bare W(110), reaction HfCl4 → HfCl3* + Cl* at a full inhibitor layer of imidazole (bound by imidazole → C3H3N2* + ½ H2; 6.1 per nm²), less one molecule per cell,, 1.48 nm² cell, gas at 10 Pa
functional: transition-state theory on r²SCAN+rVV10
remark: not checked against measurements; an unconfirmed saddle; the inhibitors move aside, over an unknown barrier; with estimated vibrations
Arrhenius activation energy of the reaction from the adsorbed state (250 °C): 0.21 eV
log10 of the prefactor of the reaction from the adsorbed state in s⁻¹ (250 °C): 13.1
log10 of the rate constant of the reaction from the adsorbed state in s⁻¹ (250 °C): 11.1
log10 of the reverse rate constant in s⁻¹ (250 °C): 9.5
log10 of the forward rate per site in s⁻¹, ignoring the reverse reaction (250 °C): 4.1